Calculated properties

With HSE06 on r2SCAN geometries, we obtain for an O atom (neighbours Ga at 1.85 Å (which has 3 O), In at 2.05 Å (5 O), In at 2.14 Å (5 O); 5.68 Å from the defect) at an O vacancy holding one H (charge 0; as H on metal; the missing O was bonded to 1 Ga and 3 Zn; nearest metals Ga at 1.6 Å, Zn at 1.8 Å, Zn at 2.2 Å, Zn at 3.7 Å and Zn at 3.8 Å) in low-density amorphous structure of InGaZnO4 at 4.75 grams per cubic centimetre (remark: a learned potential made the glass; this form is never the stable one in HSE06) an integrated s spin density within the atom's PAW sphere of 0.007 electrons and an atomic p spin population (PAW sphere) of 0.044 electrons.
With LAK on r2SCAN geometries, we obtain for a Zn atom (neighbours O at 1.88 and 1.89 Å; nearest metal Zn at 2.48 Å; 2.3 Å from the defect) with the most spin in its sphere at an O vacancy (charge +1; the missing O was bonded to 1 In and 3 Zn; nearest metals Zn at 1.7 Å, Zn at 2.3 Å, Zn at 2.4 Å, In at 2.6 Å and Zn at 3.3 Å) in amorphous ternary oxide containing indium and zinc in a mole ratio of 1 to 5 (remark: a learned potential made the glass; this form is never the stable one in HSE06) an integrated s spin density within the atom's PAW sphere of 0.077 electrons, an atomic p spin population (PAW sphere) of 0.065 electrons and a l = 2 spin population in the atom's PAW augmentation sphere of 0.005 electrons.
With LAK on r2SCAN geometries, we obtain for a Zn atom (neighbours O at 1.88, 1.90 and 2.08 Å; H at 1.76 Å; nearest metal Zn at 2.69 Å; 1.76 Å from the defect) at an O vacancy holding two H (charge +1; as two H on metals; the missing O was bonded to 4 Zn; nearest metals Zn at 1.8 Å, Zn at 2.1 Å, Zn at 2.5 Å, Zn at 2.8 Å and Ga at 3.4 Å) in amorphous InGaZnO_x (In/Ga/Zn molar ratio 1/3/6) (remark: a learned potential made the glass; the structure isn't a minimum in HSE06; this form is never the stable one in HSE06) an integrated s spin density within the atom's PAW sphere of -0.005 electrons, an atomic p spin population (PAW sphere) of 0.005 electrons and a l = 2 spin population in the atom's PAW augmentation sphere of 0.034 electrons.
With HSE06 on r2SCAN geometries, we obtain for a Zn atom (neighbours O at 2.01, 2.03 and 2.15 Å; nearest metal Zn at 2.90 Å; 1.8 Å from the defect) with the most spin in its sphere at an O vacancy (charge +1; the missing O was bonded to 4 Zn; nearest metals Zn at 1.8 Å, Zn at 2.4 Å, Zn at 2.5 Å, Zn at 2.5 Å and Ga at 3.2 Å) in amorphous ternary oxide containing gallium and zinc in a mole ratio of 1 to 2 (remark: a learned potential made the glass; this form is never the stable one in HSE06) an integrated s spin density within the atom's PAW sphere of 0.124 electrons, an atomic p spin population (PAW sphere) of 0.050 electrons and a l = 2 spin population in the atom's PAW augmentation sphere of 0.000 electrons.
With LAK on r2SCAN geometries, we obtain for an In atom (neighbours O at 2.09, 2.12, 2.19, 2.28 and 2.32 Å; nearest metal Zn at 2.91 Å; 2.0 Å from the defect) at an O vacancy (charge +1; the missing O was bonded to 2 In and 1 Zn; nearest metals In at 1.9 Å, In at 2.0 Å, Zn at 2.1 Å, Zn at 3.4 Å and Zn at 3.4 Å) in amorphous In-Zn oxide (In:Zn = 1:1) (remark: a learned potential made the glass; it may ionize in a larger cell; this form is never the stable one in HSE06) an integrated s spin density within the atom's PAW sphere of 0.019 electrons, an atomic p spin population (PAW sphere) of 0.018 electrons and a l = 2 spin population in the atom's PAW augmentation sphere of 0.008 electrons.
Calculations on a Ga atom (neighbours O at 1.88, 1.90, 1.94, 1.97 and 2.19 Å; nearest metal In at 3.12 Å; 3.05 Å from the defect) at an O vacancy holding two H (charge +1; as two H on metals; the missing O was bonded to 1 In and 2 Ga; nearest metals Ga at 1.8 Å, In at 2.4 Å, In at 3.1 Å, Ga at 3.3 Å and Ga at 3.4 Å) in amorphous In-Ga oxide (In:Ga = 1:2) with LAK on r2SCAN geometries (remark: a learned potential made the glass; this form is never the stable one in HSE06) yield an integrated s spin density within the atom's PAW sphere of -0.002 electrons, an atomic p spin population (PAW sphere) of -0.002 electrons and a l = 2 spin population in the atom's PAW augmentation sphere of 0.002 electrons.
Calculations on an In atom (neighbours O at 2.07, 2.19, 2.19, 2.20 and 2.21 Å; nearest metal Zn at 3.06 Å; 2.4 Å from the defect) at an O vacancy holding one H (charge 0; as H on metal; the missing O was bonded to 2 In and 1 Ga; nearest metals Zn at 1.7 Å, Ga at 1.9 Å, In at 2.4 Å, In at 2.5 Å and In at 3.8 Å) in amorphous InGaZnO_x (In/Ga/Zn molar ratio 1/2/1) with HSE06 on r2SCAN geometries (remark: a learned potential made the glass; it may ionize in a larger cell; this form is never the stable one in HSE06) yield an integrated s spin density within the atom's PAW sphere of 0.004 electrons, an atomic p spin population (PAW sphere) of 0.002 electrons and a l = 2 spin population in the atom's PAW augmentation sphere of 0.001 electrons.
With LAK on r2SCAN geometries, we obtain for an O atom (neighbours Zn at 2.06 Å (which has 4 O), In at 2.09 Å (6 O), In at 2.12 Å (5 O); 2.38 Å from the defect) at interstitial H (charge 0; as H on metal; nearest metals Zn at 1.7 Å, Zn at 1.9 Å, Zn at 2.7 Å, In at 3.0 Å and Zn at 3.1 Å) in amorphous InGaZnO_x (In/Ga/Zn molar ratio 3/1/2) (remark: a learned potential made the glass; the structure isn't a minimum in HSE06; this form is never the stable one in HSE06) an integrated s spin density within the atom's PAW sphere of 0.007 electrons and an atomic p spin population (PAW sphere) of 0.118 electrons.
Calculations on an In atom (neighbours O at 2.07, 2.09, 2.12, 2.17 and 2.35 Å; nearest metal Zn at 2.95 Å; 4.14 Å from the defect) at an O vacancy (charge +1; the missing O was bonded to 4 In; nearest metals In at 1.9 Å, In at 2.1 Å, In at 2.1 Å, In at 2.5 Å and Zn at 3.2 Å) in amorphous InGaZnO_x (In/Ga/Zn molar ratio 5/1/3) with DFT (r2SCAN) (remark: a learned potential made the glass; the structure isn't a minimum in HSE06; it may ionize in a larger cell; this form is never the stable one in HSE06) yield an integrated s spin density within the atom's PAW sphere of 0.003 electrons, an atomic p spin population (PAW sphere) of 0.002 electrons and a l = 2 spin population in the atom's PAW augmentation sphere of 0.001 electrons.
Calculations on an In atom (neighbours O at 2.08, 2.11, 2.13 and 2.16 Å; nearest metal Zn at 3.13 Å; 2.22 Å from the defect) with the most spin in its sphere at an O vacancy (charge +1; the missing O was bonded to 3 In and 1 Ga; nearest metals Ga at 1.7 Å, In at 2.2 Å, In at 2.5 Å, In at 2.9 Å and In at 3.4 Å) in amorphous InGaZnO_x (In/Ga/Zn molar ratio 3/1/1) with DFT (r2SCAN) (remark: a learned potential made the glass; this form is never the stable one in HSE06) yield an integrated s spin density within the atom's PAW sphere of 0.064 electrons, an atomic p spin population (PAW sphere) of 0.058 electrons and a l = 2 spin population in the atom's PAW augmentation sphere of 0.011 electrons.
Calculations on a Ga atom (neighbours O at 1.85, 1.86, 1.87 and 1.90 Å; nearest metal Zn at 3.00 Å; 4.74 Å from the defect) at an O vacancy (charge +1; the missing O was bonded to 1 Ga and 2 Zn; nearest metals Ga at 1.8 Å, Zn at 2.0 Å, Zn at 2.4 Å, Zn at 3.5 Å and Zn at 3.7 Å) in amorphous In-Ga-Zn oxide (In:Ga:Zn = 1:1:2) with HSE06 on r2SCAN geometries (remark: a learned potential made the glass; this form is never the stable one in HSE06) yield an integrated s spin density within the atom's PAW sphere of 0.001 electrons, an atomic p spin population (PAW sphere) of 0.001 electrons and a l = 2 spin population in the atom's PAW augmentation sphere of 0.001 electrons.
With HSE06 on r2SCAN geometries, we obtain for an In atom (neighbours O at 2.13, 2.20, 2.21, 2.23, 2.23 and 2.25 Å; nearest metal Zn at 3.08 Å; 4.31 Å from the defect) at interstitial H (charge 0; as H on metal; nearest metals Zn at 1.7 Å, In at 2.5 Å, Ga at 2.6 Å, In at 2.7 Å and In at 2.7 Å) in amorphous InGaZnO_x (In/Ga/Zn molar ratio 2/1/1) (remark: a learned potential made the glass; this form is never the stable one in HSE06) an integrated s spin density within the atom's PAW sphere of -0.002 electrons, an atomic p spin population (PAW sphere) of 0.000 electrons and a l = 2 spin population in the atom's PAW augmentation sphere of 0.001 electrons.
With DFT (r2SCAN), we obtain for an In atom (neighbours O at 2.06, 2.11, 2.15, 2.20, 2.23 and 2.43 Å; nearest metal In at 3.30 Å; 4.75 Å from the defect) at an O vacancy (charge +1; the missing O was bonded to 2 In and 1 Ga; nearest metals Ga at 1.7 Å, In at 1.9 Å, In at 2.7 Å, Ga at 3.1 Å and Ga at 3.3 Å) in amorphous ternary oxide containing indium and gallium in a mole ratio of 1 to 1 (remark: a learned potential made the glass; this form is never the stable one in HSE06) an integrated s spin density within the atom's PAW sphere of 0.001 electrons, an atomic p spin population (PAW sphere) of 0.001 electrons and a l = 2 spin population in the atom's PAW augmentation sphere of 0.000 electrons.
With LAK on r2SCAN geometries, we obtain for an O atom (neighbours Ga at 1.91 Å (which has 5 O), Ga at 2.02 Å (6 O), Ga at 2.33 Å (5 O); H at 0.996 Å; 1.0 Å from the defect) at interstitial H (charge 0; as a hydroxyl; nearest metals Ga at 2.1 Å, Ga at 2.5 Å, Ga at 2.6 Å, Ga at 3.0 Å and Ga at 3.0 Å) in amorphous Ga2O3 (remark: a learned potential made the glass; it may ionize in a larger cell; this form is never the stable one in HSE06) an integrated s spin density within the atom's PAW sphere of 0.013 electrons and an atomic p spin population (PAW sphere) of 0.063 electrons.
With LAK on r2SCAN geometries, we obtain for an In atom (neighbours O at 2.03, 2.06, 2.10, 2.21 and 2.30 Å; nearest metal Ga at 3.13 Å; 2.44 Å from the defect) at an O vacancy (charge +1; the missing O was bonded to 3 In; nearest metals In at 2.1 Å, In at 2.4 Å, In at 3.2 Å, In at 3.3 Å and Ga at 3.5 Å) in amorphous InGaZnO_x (In/Ga/Zn molar ratio 3/2/1) (remark: a learned potential made the glass; it may ionize in a larger cell; this form is never the stable one in HSE06) an integrated s spin density within the atom's PAW sphere of 0.017 electrons, an atomic p spin population (PAW sphere) of 0.007 electrons and a l = 2 spin population in the atom's PAW augmentation sphere of 0.004 electrons.
Calculations on an In atom (neighbours O at 2.11, 2.12, 2.17, 2.20, 2.23 and 2.48 Å; nearest metal Ga at 3.01 Å; 5.54 Å from the defect) at an O vacancy (charge +1; the missing O was bonded to 2 Ga and 1 Zn; nearest metals Ga at 1.7 Å, Zn at 2.9 Å, Ga at 3.0 Å, Ga at 3.1 Å and Ga at 3.3 Å) in amorphous InGaZnO_x (In/Ga/Zn molar ratio 1/3/2) with DFT (r2SCAN) (remark: a learned potential made the glass; this form is never the stable one in HSE06) yield an integrated s spin density within the atom's PAW sphere of 0.002 electrons, an atomic p spin population (PAW sphere) of 0.001 electrons and a l = 2 spin population in the atom's PAW augmentation sphere of 0.001 electrons.
Calculations on a Ga atom (neighbours O at 1.83, 1.83 and 1.89 Å; nearest metal Ga at 3.03 Å; 1.91 Å from the defect) with the most spin in its sphere at an O vacancy (charge +1; the missing O was bonded to 3 Ga; nearest metals Ga at 1.8 Å, Ga at 1.9 Å, Ga at 2.5 Å, Zn at 3.1 Å and Ga at 3.4 Å) in amorphous ternary oxide containing gallium and zinc in a mole ratio of 5 to 1 with HSE06 on r2SCAN geometries (remark: a learned potential made the glass; this form is never the stable one in HSE06) yield an integrated s spin density within the atom's PAW sphere of 0.103 electrons, an atomic p spin population (PAW sphere) of 0.107 electrons and a l = 2 spin population in the atom's PAW augmentation sphere of 0.009 electrons.
With HSE06 on r2SCAN geometries, we obtain for a Ga atom (neighbours O at 1.85, 1.86, 1.99, 2.02 and 2.05 Å; nearest metal Ga at 2.72 Å; 2.43 Å from the defect) at an O vacancy (charge +1; the missing O was bonded to 2 Ga and 1 Zn; nearest metals Ga at 1.9 Å, Zn at 2.3 Å, Ga at 2.4 Å, Ga at 2.9 Å and Ga at 3.3 Å) in amorphous ternary oxide containing gallium and zinc in a mole ratio of 2 to 1 (remark: a learned potential made the glass; this form is never the stable one in HSE06) an integrated s spin density within the atom's PAW sphere of 0.002 electrons, an atomic p spin population (PAW sphere) of 0.003 electrons and a l = 2 spin population in the atom's PAW augmentation sphere of 0.002 electrons.
Calculations on a Zn atom (neighbours O at 1.92, 1.94 and 1.98 Å; H at 1.68 Å; nearest metal Zn at 2.80 Å; 1.68 Å from the defect) at an O vacancy holding two H (charge +1; as two H on metals; the missing O was bonded to 1 In and 3 Zn; nearest metals Zn at 1.9 Å, Zn at 2.1 Å, Zn at 2.2 Å, In at 2.4 Å and Zn at 3.0 Å) in amorphous ternary oxide containing indium and zinc in a mole ratio of 1 to 3 with LAK on r2SCAN geometries (remark: a learned potential made the glass; the structure isn't a minimum in HSE06; this form is never the stable one in HSE06) yield an integrated s spin density within the atom's PAW sphere of -0.001 electrons, an atomic p spin population (PAW sphere) of 0.017 electrons and a l = 2 spin population in the atom's PAW augmentation sphere of 0.045 electrons.
Calculations on a Zn atom (neighbours O at 1.96, 1.97, 1.97 and 2.14 Å; H at 1.73 Å; nearest metal Zn at 2.65 Å; 1.73 Å from the defect) at interstitial H (charge 0; as H on metal; nearest metals Zn at 1.7 Å, Zn at 1.7 Å, In at 3.0 Å, Ga at 3.3 Å and Zn at 3.7 Å) in amorphous In-Ga-Zn oxide (In:Ga:Zn = 5:1:6) with LAK on r2SCAN geometries (remark: a learned potential made the glass; the structure isn't a minimum in HSE06; this form is never the stable one in HSE06) yield an integrated s spin density within the atom's PAW sphere of -0.010 electrons, an atomic p spin population (PAW sphere) of -0.008 electrons and a l = 2 spin population in the atom's PAW augmentation sphere of 0.096 electrons.
Calculations on a Zn atom (neighbours O at 1.91 and 1.92 Å; nearest metal Ga at 2.66 Å; 2.25 Å from the defect) with the most spin in its sphere at an O vacancy holding one H (charge 0; as H on metal; the missing O was bonded to 2 Ga and 2 Zn; nearest metals Zn at 1.9 Å, Ga at 2.1 Å, Ga at 2.1 Å, Zn at 2.3 Å and Zn at 3.2 Å) in amorphous Ga-Zn oxide (Ga:Zn = 1:1) with LAK on r2SCAN geometries (remark: a learned potential made the glass; this form is never the stable one in HSE06) yield an integrated s spin density within the atom's PAW sphere of 0.098 electrons, an atomic p spin population (PAW sphere) of 0.077 electrons and a l = 2 spin population in the atom's PAW augmentation sphere of 0.004 electrons.
With HSE06 on r2SCAN geometries, we obtain for an In atom (neighbours O at 2.01, 2.07, 2.08 and 2.09 Å; nearest metal Zn at 3.07 Å; 2.09 Å from the defect) at an O vacancy (charge +1; the missing O was bonded to 2 In and 1 Zn; nearest metals In at 2.0 Å, In at 2.1 Å, Zn at 2.3 Å, Zn at 2.9 Å and Ga at 3.6 Å) in amorphous In-Ga-Zn oxide (In:Ga:Zn = 2:1:2) (remark: a learned potential made the glass; it may ionize in a larger cell; this form is never the stable one in HSE06) an integrated s spin density within the atom's PAW sphere of 0.026 electrons, an atomic p spin population (PAW sphere) of 0.020 electrons and a l = 2 spin population in the atom's PAW augmentation sphere of 0.009 electrons.
With LAK on r2SCAN geometries, we obtain for an In atom (neighbours O at 2.07, 2.14, 2.24, 2.24, 2.26 and 2.33 Å; nearest metal In at 3.20 Å; 5.22 Å from the defect) at an O vacancy (charge +1; the missing O was bonded to 3 In; nearest metals In at 2.0 Å, In at 2.1 Å, In at 2.5 Å, In at 3.4 Å and In at 3.7 Å) in glassy In2O3 (remark: a learned potential made the glass; this form is never the stable one in HSE06) an integrated s spin density within the atom's PAW sphere of 0.002 electrons, an atomic p spin population (PAW sphere) of 0.001 electrons and a l = 2 spin population in the atom's PAW augmentation sphere of 0.001 electrons.